Simulation summary

With r²SCAN+rVV10, we obtain for lanthanum silver zinc arsenide (LaAgZnAs2) (#156) a bulk modulus of 77 GPa.
With DFT (r2SCAN), we obtain for La3CoZn intermetallic (#12) a bulk modulus of 39 GPa.
Calculations on AsCu3Te4 (#215) with DFT (r2SCAN) yield a bulk modulus of 57 GPa.
With DFT (r2SCAN), we obtain for strontium ruthenium oxide (Sr16Ru15O48) (#2) a bulk modulus of 169 GPa.
Calculations on Sr3NiPtO6 (R-3c) with DFT (r2SCAN) yield a bulk modulus of 121 GPa.
With r²SCAN+U, we obtain for Ba5Fe4La2O15Sr (#9) a bulk modulus of 94 GPa.
Calculations on Ra3Zn2Ga (C2/c) with DFT (r2SCAN) yield a bulk modulus of 21 GPa.
With DFT (r2SCAN), we obtain for ScGa2 (Cmmm) a bulk modulus of 82 GPa.